First-principles data

[GGA-PBEsol] Al1 Br1 Cs2 F5 Na1 (space group I4mm, No. 107): E_form = -2.85 eV per atom